Calculated properties

| Compound | Symmetry | System | Theory | Density of states within about 0.4 eV of the Fermi level [states/eV per atom] |
|---|---|---|---|---|
| RaPtBiO<sub>6</sub> | P312 | neutral O-site vacancy (V<sub>O</sub>), periodic cell with 27 atoms | hybrid DFT (HSE06) | 0.436 |